Relaxed structures from a DFT study of Pt(cyclo[CH2CH2CHCHCH2CHCHCH])(CH3)2 adsorbed on Pt(111)

They can include metastable forms and reference structures, such as a clean host or a free molecule. Learned potentials proposed many of the starting structures, and made any amorphous part.

A slab (C10H17Pt101), relaxed in rev-vdW-DF2 with the first 50 atoms held:
128
Lattice="13.9799 0 0 -6.99 12.107 0 0 0 25" pbc="T T F"
Pt 0 0 6
Pt 2.796 0 6
Pt 5.592 0 6
Pt 8.388 0 6
Pt 11.184 0 6
Pt -1.398 2.421 6
Pt 1.398 2.421 6
Pt 4.194 2.421 6
Pt 6.99 2.421 6
Pt 9.786 2.421 6
Pt -2.796 4.843 6
Pt 0 4.843 6
Pt 2.796 4.843 6
Pt 5.592 4.843 6
Pt 8.388 4.843 6
Pt -4.194 7.264 6
Pt -1.398 7.264 6
Pt 1.398 7.264 6
Pt 4.194 7.264 6
Pt 6.99 7.264 6
Pt -5.592 9.686 6
Pt -2.796 9.686 6
Pt 0 9.686 6
Pt 2.796 9.686 6
Pt 5.592 9.686 6
Pt 0 1.614 8.283
Pt 2.796 1.614 8.283
Pt 5.592 1.614 8.283
Pt 8.388 1.614 8.283
Pt 11.184 1.614 8.283
Pt -1.398 4.036 8.283
Pt 1.398 4.036 8.283
Pt 4.194 4.036 8.283
Pt 6.99 4.036 8.283
Pt 9.786 4.036 8.283
Pt -2.796 6.457 8.283
Pt 0 6.457 8.283
Pt 2.796 6.457 8.283
Pt 5.592 6.457 8.283
Pt 8.388 6.457 8.283
Pt -4.194 8.878 8.283
Pt -1.398 8.878 8.283
Pt 1.398 8.878 8.283
Pt 4.194 8.878 8.283
Pt 6.99 8.878 8.283
Pt -5.592 11.3 8.283
Pt -2.796 11.3 8.283
Pt 0 11.3 8.283
Pt 2.796 11.3 8.283
Pt 5.592 11.3 8.283
Pt 1.407 0.805 10.521
Pt 4.209 0.819 10.534
Pt 7.01 0.798 10.528
Pt 0.001 3.212 10.537
Pt 2.815 3.243 10.535
Pt 5.6 3.247 10.536
Pt 8.398 3.212 10.54
Pt 11.183 3.212 10.543
Pt -1.398 5.638 10.539
Pt 1.406 5.639 10.529
Pt 9.787 5.639 10.541
Pt 6.991 5.665 10.548
Pt -2.797 8.069 10.535
Pt -0.001 8.067 10.526
Pt 8.388 8.062 10.533
Pt -4.189 10.496 10.529
Pt -1.393 10.498 10.53
Pt 6.98 10.47 10.545
Pt 9.82 0.77 10.595
Pt 12.564 0.78 10.562
Pt 4.207 5.708 10.599
Pt 2.817 8.067 10.571
Pt 1.423 10.472 10.56
Pt 4.202 10.471 10.605
Pt 5.582 8.095 10.65
Pt 0.075 0.037 12.768
Pt 2.837 0.001 12.829
Pt 1.42 2.429 12.828
Pt 4.203 2.417 12.835
Pt 6.999 2.404 12.832
Pt 9.793 2.396 12.849
Pt 12.586 2.406 12.828
Pt -0.005 4.822 12.83
Pt 2.794 4.84 12.832
Pt 5.594 4.807 12.829
Pt 8.401 4.819 12.835
Pt 11.185 4.816 12.836
Pt -4.178 7.243 12.834
Pt -1.416 7.243 12.83
Pt 1.344 7.227 12.788
Pt -5.533 9.674 12.809
Pt -2.785 9.676 12.829
Pt -0.04 9.674 12.822
Pt -1.395 12.105 12.836
Pt 1.374 12.104 12.837
Pt 7.036 7.278 12.872
Pt 2.732 9.662 12.919
Pt 5.671 9.713 13.018
Pt 4.183 12.048 13.025
Pt 4.146 7.348 13.111
H 6.63 11.349 14.795
C 5.809 10.603 14.93
C 2.851 9.361 14.993
C 4.534 11.374 15.028
Pt 5.781 6.305 15.061
C 3.514 8.011 15.127
H 2.72 7.252 15.204
H 1.784 9.223 15.237
H 11.675 0.257 15.497
H 2.464 11.37 15.532
H 7.17 9.097 15.591
C 3.317 10.676 15.615
H 3.913 4.711 15.913
H 5.509 3.875 15.988
H 7.932 5.22 16.045
C 6.335 9.672 16.026
C 4.6 7.667 16.114
C 4.964 4.8 16.226
H 8.03 7.01 16.166
C 7.39 6.132 16.34
H 3.476 10.544 16.705
C 5.421 8.735 16.811
H 6.802 10.343 16.775
H 4.139 7.046 16.902
H 5.039 5.026 17.299
H 7.087 6.067 17.393
H 4.721 9.328 17.427
H 6.061 8.22 17.546

A slab (C10H17Pt101), relaxed in rev-vdW-DF2 with the first 50 atoms held:
128
Lattice="13.9799 0 0 -6.99 12.107 0 0 0 25" pbc="T T F"
Pt 0 0 6
Pt 2.796 0 6
Pt 5.592 0 6
Pt 8.388 0 6
Pt 11.184 0 6
Pt -1.398 2.421 6
Pt 1.398 2.421 6
Pt 4.194 2.421 6
Pt 6.99 2.421 6
Pt 9.786 2.421 6
Pt -2.796 4.843 6
Pt 0 4.843 6
Pt 2.796 4.843 6
Pt 5.592 4.843 6
Pt 8.388 4.843 6
Pt -4.194 7.264 6
Pt -1.398 7.264 6
Pt 1.398 7.264 6
Pt 4.194 7.264 6
Pt 6.99 7.264 6
Pt -5.592 9.686 6
Pt -2.796 9.686 6
Pt 0 9.686 6
Pt 2.796 9.686 6
Pt 5.592 9.686 6
Pt 0 1.614 8.283
Pt 2.796 1.614 8.283
Pt 5.592 1.614 8.283
Pt 8.388 1.614 8.283
Pt 11.184 1.614 8.283
Pt -1.398 4.036 8.283
Pt 1.398 4.036 8.283
Pt 4.194 4.036 8.283
Pt 6.99 4.036 8.283
Pt 9.786 4.036 8.283
Pt -2.796 6.457 8.283
Pt 0 6.457 8.283
Pt 2.796 6.457 8.283
Pt 5.592 6.457 8.283
Pt 8.388 6.457 8.283
Pt -4.194 8.878 8.283
Pt -1.398 8.878 8.283
Pt 1.398 8.878 8.283
Pt 4.194 8.878 8.283
Pt 6.99 8.878 8.283
Pt -5.592 11.3 8.283
Pt -2.796 11.3 8.283
Pt 0 11.3 8.283
Pt 2.796 11.3 8.283
Pt 5.592 11.3 8.283
Pt 1.399 0.796 10.534
Pt 4.204 0.804 10.538
Pt 12.582 0.797 10.543
Pt 0.008 3.221 10.538
Pt 2.81 3.224 10.532
Pt 5.6 3.222 10.531
Pt 8.391 3.221 10.538
Pt 11.189 3.226 10.537
Pt -1.39 5.649 10.539
Pt 1.408 5.644 10.531
Pt 6.992 5.649 10.53
Pt 9.793 5.649 10.54
Pt -2.791 8.077 10.537
Pt 0.009 8.073 10.527
Pt 8.387 8.07 10.529
Pt -4.198 10.494 10.534
Pt -1.395 10.498 10.538
Pt 1.415 10.484 10.547
Pt 7.01 0.793 10.562
Pt 9.795 0.793 10.558
Pt 4.206 5.674 10.576
Pt 2.833 8.053 10.604
Pt 5.565 8.071 10.643
Pt 4.213 10.477 10.587
Pt 6.968 10.467 10.57
Pt 0.025 0.016 12.824
Pt 2.81 0 12.835
Pt 5.595 0.002 12.843
Pt -1.386 2.424 12.831
Pt 1.41 2.415 12.831
Pt 4.205 2.414 12.838
Pt 7 2.415 12.842
Pt 9.799 2.449 12.829
Pt -2.782 4.844 12.836
Pt 0.004 4.834 12.833
Pt 2.793 4.813 12.807
Pt 5.616 4.81 12.813
Pt 8.407 4.838 12.833
Pt -4.169 7.265 12.833
Pt -1.407 7.259 12.833
Pt 1.36 7.258 12.796
Pt 7.05 7.255 12.798
Pt -5.568 9.692 12.822
Pt -2.79 9.689 12.833
Pt -0.024 9.679 12.828
Pt 2.767 9.699 12.85
Pt 8.378 0.026 12.902
Pt 11.215 0.024 12.869
Pt 5.599 9.717 13.036
Pt 4.2 7.269 13.134
Pt 2.759 11.368 14.997
H 2.146 8.694 15.097
C 5.694 9.695 15.147
H 5.477 6.171 15.223
C 4.964 7.141 15.198
H 6.682 10.181 15.232
H 3.175 6.028 15.264
C 3.555 7.056 15.261
H 6.887 7.966 15.419
H 9.159 1.726 15.688
C 5.855 8.265 15.673
H 0.521 10.188 15.794
C 4.759 10.612 15.838
H 0.302 11.971 15.775
H 10.922 1.425 15.906
C 2.587 8.046 15.874
H 5.191 11.609 15.976
C 9.911 1.035 16.091
C 0.964 11.152 16.081
H 1.742 7.448 16.253
C 3.665 10.307 16.694
H 5.816 8.285 16.782
C 3.088 8.943 17.02
H 9.737 0.864 17.162
H 1.15 11.198 17.162
H 3.543 11.009 17.526
H 3.81 8.395 17.655
H 2.222 9.126 17.674

A slab (C10H17Pt101), relaxed in rev-vdW-DF2 with the first 50 atoms held:
128
Lattice="13.9799 0 0 -6.99 12.107 0 0 0 25" pbc="T T F"
Pt 0 0 6
Pt 2.796 0 6
Pt 5.592 0 6
Pt 8.388 0 6
Pt 11.184 0 6
Pt -1.398 2.421 6
Pt 1.398 2.421 6
Pt 4.194 2.421 6
Pt 6.99 2.421 6
Pt 9.786 2.421 6
Pt -2.796 4.843 6
Pt 0 4.843 6
Pt 2.796 4.843 6
Pt 5.592 4.843 6
Pt 8.388 4.843 6
Pt -4.194 7.264 6
Pt -1.398 7.264 6
Pt 1.398 7.264 6
Pt 4.194 7.264 6
Pt 6.99 7.264 6
Pt -5.592 9.686 6
Pt -2.796 9.686 6
Pt 0 9.686 6
Pt 2.796 9.686 6
Pt 5.592 9.686 6
Pt 0 1.614 8.283
Pt 2.796 1.614 8.283
Pt 5.592 1.614 8.283
Pt 8.388 1.614 8.283
Pt 11.184 1.614 8.283
Pt -1.398 4.036 8.283
Pt 1.398 4.036 8.283
Pt 4.194 4.036 8.283
Pt 6.99 4.036 8.283
Pt 9.786 4.036 8.283
Pt -2.796 6.457 8.283
Pt 0 6.457 8.283
Pt 2.796 6.457 8.283
Pt 5.592 6.457 8.283
Pt 8.388 6.457 8.283
Pt -4.194 8.878 8.283
Pt -1.398 8.878 8.283
Pt 1.398 8.878 8.283
Pt 4.194 8.878 8.283
Pt 6.99 8.878 8.283
Pt -5.592 11.3 8.283
Pt -2.796 11.3 8.283
Pt 0 11.3 8.283
Pt 2.796 11.3 8.283
Pt 5.592 11.3 8.283
Pt 4.17 0.782 10.548
Pt 6.989 0.812 10.53
Pt 9.79 0.815 10.528
Pt 5.599 3.224 10.518
Pt 8.402 3.238 10.535
Pt 11.205 3.218 10.534
Pt -1.392 5.632 10.542
Pt 1.394 5.63 10.542
Pt 4.193 5.629 10.535
Pt 7.006 5.657 10.534
Pt 9.791 5.667 10.542
Pt -2.799 8.079 10.548
Pt -0.004 8.058 10.542
Pt 2.792 8.057 10.538
Pt 5.597 8.055 10.523
Pt -1.395 10.491 10.523
Pt 1.396 10.492 10.533
Pt 4.187 10.489 10.52
Pt 1.389 0.78 10.613
Pt 12.609 0.783 10.571
Pt 0.03 3.188 10.598
Pt 2.773 3.196 10.559
Pt 8.398 8.121 10.602
Pt -4.214 10.51 10.632
Pt 7.003 10.493 10.58
Pt 4.252 2.44 12.769
Pt 7.017 2.42 12.828
Pt 9.784 2.419 12.838
Pt 12.562 2.41 12.846
Pt 0.005 4.811 12.847
Pt 2.796 4.819 12.825
Pt 5.603 4.836 12.827
Pt 8.393 4.835 12.838
Pt 11.19 4.824 12.836
Pt -1.393 7.24 12.844
Pt 1.39 7.233 12.834
Pt 4.178 7.232 12.828
Pt 6.975 7.243 12.83
Pt 5.519 9.634 12.769
Pt -2.746 9.71 12.823
Pt 0.012 9.668 12.827
Pt 2.767 9.662 12.826
Pt -1.359 12.103 12.813
Pt 1.401 12.1 12.826
Pt 4.151 12.099 12.816
Pt 9.782 7.231 12.855
Pt 2.832 0.001 13.009
Pt 1.415 2.347 13.025
Pt 6.918 12.084 13.007
Pt 8.317 9.724 13.079
C 2.847 0.659 15.009
H 3.861 1.093 15.044
C 1.868 1.802 15.044
Pt -3.87 8.824 15.047
H 5.794 11.007 15.011
C 6.806 11.446 15.004
C 7.764 10.283 15.097
H 2.406 2.743 15.258
H 7.202 9.37 15.347
H -0.067 2.528 15.546
C 0.622 1.746 15.904
C -4.976 10.355 15.931
H 8.168 7.348 15.978
C -0.163 0.431 16.075
H -1.607 9.557 16.065
C -4.193 11.665 16.076
H 12.767 0.716 16.245
H 9.743 6.503 16.192
C 9.209 7.456 16.317
H -3.149 11.4 16.301
C -2.35 8.834 16.433
H -1.908 7.828 16.464
H 0.926 2.083 16.916
H -5.187 9.97 16.944
H 2.426 0.038 17.006
H -6.828 12.043 17.01
H 9.252 7.784 17.365
H -2.714 9.115 17.432
